Task: estimate the LAK on r²SCAN geometries result for a Zn atom (neighbours O at 1.93, 1.98, 2.04 and 2.09 Å; nearest metal Ga at 2.81 Å; 4.63 Å from the defect) at an O vacancy (charge +1; the missing O was bonded to 2 Ga and 1 Zn; nearest metals Ga at 1.9 Å, Zn at 2.3 Å, Ga at 2.4 Å, Ga at 2.9 Å and Ga at 3.3 Å) in amorphous Ga-Zn oxide (Ga:Zn = 2:1) (remark: not checked against measurements; a learned potential made the glass; the isotropic part lacks core polarization; this form is never the stable one in HSE06).
Answer: a_iso(⁶⁷Zn) 9.6 MHz, ⁶⁷Zn hyperfine principal value (smallest in magnitude) 9.0 MHz, intermediate-magnitude ⁶⁷Zn A-tensor principal component 9.6 MHz and principal value of A(⁶⁷Zn) with the largest magnitude 10.1 MHz

Q: What does DFT (r2SCAN) give for a Zn atom (neighbours O at 2.00, 2.02 and 2.06 Å; nearest metal Zn at 2.72 Å; 2.1 Å from the defect) at an O vacancy (charge +1; the missing O was bonded to 1 Ga and 3 Zn; nearest metals Zn at 1.8 Å, Zn at 2.1 Å, Zn at 2.3 Å, Ga at 2.7 Å and Zn at 2.9 Å) in amorphous mixed oxide of indium, gallium and zinc in the atomic proportions 1:3:6 (remark: not checked against measurements; a learned potential made the glass; the isotropic part lacks core polarization; this form is never the stable one in HSE06)?
A: The a_iso(⁶⁷Zn) is 309 MHz, the ⁶⁷Zn hyperfine principal value (smallest in magnitude) is 298 MHz, the intermediate-magnitude ⁶⁷Zn A-tensor principal component is 300 MHz and the principal value of A(⁶⁷Zn) with the largest magnitude is 330 MHz.

Q: What does HSE06 on r²SCAN geometries give for a Zn atom (neighbours O at 1.95, 1.98, 2.07 and 2.11 Å; H at 1.69 Å; nearest metal Zn at 2.72 Å; 1.69 Å from the defect) at interstitial H (charge 0; as H on metal; nearest metals Zn at 1.7 Å, Ga at 2.2 Å, Zn at 2.8 Å, Ga at 2.8 Å and Ga at 3.0 Å) in InGaZnO4 with an amorphous structure (remark: a learned potential made the glass; the isotropic part lacks core polarization; this form is never the stable one in HSE06)?
A: The a_iso(⁶⁷Zn) is -64.1 MHz, the ⁶⁷Zn hyperfine principal value (smallest in magnitude) is -47.2 MHz, the intermediate-magnitude ⁶⁷Zn A-tensor principal component is -62.7 MHz and the principal value of A(⁶⁷Zn) with the largest magnitude is -82.2 MHz.

Task: estimate the DFT (r2SCAN) result for a Zn atom (neighbours O at 1.96, 1.97, 2.06 and 2.31 Å; H at 1.73 Å; nearest metal Zn at 2.67 Å; 1.73 Å from the defect) at interstitial H (charge 0; as H on metal; nearest metals Zn at 1.7 Å, Zn at 1.7 Å, Zn at 2.6 Å, Zn at 2.8 Å and Zn at 2.9 Å) in indium zinc oxide (amorphous, 1 In per 5 Zn) (remark: a learned potential made the glass; the isotropic part lacks core polarization; this form is never the stable one in HSE06).
Answer: a_iso(⁶⁷Zn) -29.9 MHz, ⁶⁷Zn hyperfine principal value (smallest in magnitude) -14.8 MHz, intermediate-magnitude ⁶⁷Zn A-tensor principal component -33.8 MHz and principal value of A(⁶⁷Zn) with the largest magnitude -41.1 MHz

Q: What does DFT (r2SCAN) give for a Zn atom (neighbours O at 1.87, 1.91 and 2.06 Å; nearest metal Ga at 2.66 Å; 1.68 Å from the defect) at an O vacancy holding one H (charge 0; as H on metal; the missing O was bonded to 1 Ga and 3 Zn; nearest metals Zn at 1.7 Å, Ga at 1.8 Å, Zn at 2.0 Å, In at 3.2 Å and Ga at 3.5 Å) in amorphous mixed oxide of indium, gallium and zinc in the atomic proportions 3:2:1 (remark: not checked against measurements; a learned potential made the glass; the isotropic part lacks core polarization; this form is never the stable one in HSE06)?
A: The a_iso(⁶⁷Zn) is 146 MHz, the ⁶⁷Zn hyperfine principal value (smallest in magnitude) is 132 MHz, the intermediate-magnitude ⁶⁷Zn A-tensor principal component is 139 MHz and the principal value of A(⁶⁷Zn) with the largest magnitude is 167 MHz.

Task: estimate the DFT (r2SCAN) result for a Zn atom (neighbours O at 1.94, 1.97, 2.03 and 2.24 Å; nearest metal Zn at 2.75 Å; 2.28 Å from the defect) at an O vacancy (charge +1; the missing O was bonded to 2 In and 2 Zn; nearest metals In at 1.8 Å, Zn at 2.3 Å, In at 2.6 Å, Zn at 3.2 Å and Zn at 3.3 Å) in indium zinc oxide (amorphous, 1 In per 3 Zn) (remark: not checked against measurements; a learned potential made the glass; it may ionize in a larger cell; the isotropic part lacks core polarization; this form is never the stable one in HSE06).
Answer: a_iso(⁶⁷Zn) 17.1 MHz, ⁶⁷Zn hyperfine principal value (smallest in magnitude) 15.0 MHz, intermediate-magnitude ⁶⁷Zn A-tensor principal component 16.3 MHz and principal value of A(⁶⁷Zn) with the largest magnitude 20.0 MHz

Q: What does DFT (r2SCAN) give for a Zn atom (neighbours O at 1.98, 2.01 and 2.09 Å; nearest metal Zn at 2.73 Å; 1.57 Å from the defect) with the most spin in its sphere at an O vacancy (charge +1; the missing O was bonded to 1 Ga and 2 Zn; nearest metals Zn at 1.6 Å, Zn at 2.0 Å, Ga at 2.8 Å, Ga at 3.2 Å and Ga at 3.4 Å) in gallium zinc oxide (amorphous, 1 Ga per 1 Zn) (remark: not checked against measurements; a learned potential made the glass; the isotropic part lacks core polarization; this form is never the stable one in HSE06)?
A: The a_iso(⁶⁷Zn) is 622 MHz, the ⁶⁷Zn hyperfine principal value (smallest in magnitude) is 611 MHz, the intermediate-magnitude ⁶⁷Zn A-tensor principal component is 611 MHz and the principal value of A(⁶⁷Zn) with the largest magnitude is 645 MHz.

Task: estimate the DFT (r2SCAN) result for a Zn atom (neighbours O at 1.91, 1.97, 2.00 and 2.31 Å; nearest metal Ga at 2.82 Å; 2.06 Å from the defect) at an O vacancy (charge +1; the missing O was bonded to 2 Ga and 1 Zn; nearest metals Ga at 1.8 Å, Ga at 1.8 Å, Zn at 2.1 Å, Ga at 2.9 Å and Zn at 3.5 Å) in amorphous In-Ga-Zn oxide (In:Ga:Zn = 1:3:2) (remark: not checked against measurements; a learned potential made the glass; the isotropic part lacks core polarization; this form is never the stable one in HSE06).
Answer: a_iso(⁶⁷Zn) -10.8 MHz, ⁶⁷Zn hyperfine principal value (smallest in magnitude) -3.0 MHz, intermediate-magnitude ⁶⁷Zn A-tensor principal component -14.3 MHz and principal value of A(⁶⁷Zn) with the largest magnitude -15.1 MHz

Q: What does LAK on r²SCAN geometries give for a Zn atom (neighbours O at 1.89, 1.90 and 2.12 Å; nearest metal In at 2.88 Å; 1.79 Å from the defect) at an O vacancy (charge +1; the missing O was bonded to 1 In and 2 Zn; nearest metals Zn at 1.8 Å, In at 2.0 Å, Zn at 2.3 Å, In at 3.1 Å and In at 3.6 Å) in indium zinc oxide (amorphous, 5 In per 1 Zn) (remark: not checked against measurements; a learned potential made the glass; it may ionize in a larger cell; the isotropic part lacks core polarization; this form is never the stable one in HSE06)?
A: The a_iso(⁶⁷Zn) is 223 MHz, the ⁶⁷Zn hyperfine principal value (smallest in magnitude) is 211 MHz, the intermediate-magnitude ⁶⁷Zn A-tensor principal component is 215 MHz and the principal value of A(⁶⁷Zn) with the largest magnitude is 244 MHz.

Task: estimate the LAK on r²SCAN geometries result for a Zn atom (neighbours O at 1.86, 1.96 and 2.13 Å; H at 1.67 Å; nearest metal Ga at 2.68 Å; 1.67 Å from the defect) at interstitial H (charge 0; as H on metal; nearest metals Zn at 1.7 Å, Zn at 1.7 Å, Zn at 3.3 Å, Ga at 3.4 Å and In at 3.5 Å) in amorphous mixed oxide of indium, gallium and zinc in the atomic proportions 1:1:4 (remark: a learned potential made the glass; the structure isn't a minimum in HSE06; the isotropic part lacks core polarization; this form is never the stable one in HSE06).
Answer: a_iso(⁶⁷Zn) -8.8 MHz, ⁶⁷Zn hyperfine principal value (smallest in magnitude) 7.7 MHz, intermediate-magnitude ⁶⁷Zn A-tensor principal component -12.2 MHz and principal value of A(⁶⁷Zn) with the largest magnitude -22.0 MHz

Q: What does HSE06 on r²SCAN geometries give for a Zn atom (neighbours O at 1.97, 1.98, 2.01 and 2.04 Å; H at 1.82 Å; nearest metal Zn at 2.82 Å; 1.82 Å from the defect) at interstitial H (charge 0; as H on metal; nearest metals Zn at 1.8 Å, Zn at 1.8 Å, Zn at 2.7 Å, Zn at 2.9 Å and Zn at 2.9 Å) in gallium zinc oxide (amorphous, 1 Ga per 5 Zn) (remark: a learned potential made the glass; the isotropic part lacks core polarization; this form is never the stable one in HSE06)?
A: The a_iso(⁶⁷Zn) is -52.3 MHz, the ⁶⁷Zn hyperfine principal value (smallest in magnitude) is -38.1 MHz, the intermediate-magnitude ⁶⁷Zn A-tensor principal component is -51.8 MHz and the principal value of A(⁶⁷Zn) with the largest magnitude is -67.0 MHz.

Q: What does DFT (r2SCAN) give for a Zn atom (neighbours O at 2.02, 2.06, 2.11 and 2.16 Å; H at 1.76 Å; nearest metal In at 2.98 Å; 1.76 Å from the defect) at an O vacancy holding two H (charge +1; as two H on metals; the missing O was bonded to 1 In and 3 Zn; nearest metals Zn at 1.8 Å, Zn at 2.1 Å, In at 2.1 Å, Zn at 2.6 Å and Zn at 3.5 Å) in amorphous In-Ga-Zn oxide (In:Ga:Zn = 1:1:2) (remark: a learned potential made the glass; the isotropic part lacks core polarization; this form is never the stable one in HSE06)?
A: The a_iso(⁶⁷Zn) is 5.7 MHz, the ⁶⁷Zn hyperfine principal value (smallest in magnitude) is -2.4 MHz, the intermediate-magnitude ⁶⁷Zn A-tensor principal component is 3.0 MHz and the principal value of A(⁶⁷Zn) with the largest magnitude is 16.5 MHz.